Calculated properties

crystal & system & theory & ⟨d(N–Ti)⟩ for bonds to the surface [Å] & average Bader partial charge of the largest surface-bound fragment of a molecule [e] & change in cell dipole moment relative to the uninhibited surface, positive with the positive end outward [e Å] \\
\hline
pristine TiN(100) & inhibitor layer of pyrrole (bound by pyrrole → C4H4N* + ½ H2), lateral cell area 1.78 nm², 0.6 molecules per square nanometre & r²SCAN+rVV10 & 2.21 & -0.68 & -0.34 \\